Calculated properties

According to LDA, Ni at the Σ5 (210)[001] symmetric tilt grain boundary in fcc Rh (substituting for Rh, 6.19 solute atoms per nm²) (remark: the solute changed the boundary's structure; the functionals differ on the solute's moment) has a μ(Ni solute) of 0.00 μ_B.